gaseous trimethylborane (BMe3), B atom (bonded to 3 C), isolated molecule by r2SCAN+rVV10 → boron–carbon bond length 1.57 Å